Simulation summary

Mo<sub>4</sub>V<sub>5</sub>Ti<sub>2</sub> (C2/m, #12) by r2SCAN → real relative permittivity (n² − k²) at 633 nm -3.5, ε<sub>2</sub> at 633 nm 28